{"formula": "ZnO", "case": "hydrogen at an interstitial site, net charge +1 e", "xc": "HSE06 hybrid DFT", "remark": "its small supercell probably lowers the symmetry; rough, as an atom is too loosely held to be harmonic", "spring constant for stretching between hydrogen and the closest oxygen atom [eV/Å²]": 50.9, "spring constant for stretching between hydrogen and the closest zinc atom [eV/Å²]": 1.0, "bond-stretching force constant between hydrogen and each of its 2nd to 4th closest zinc atoms [eV/Å²]": 1.0}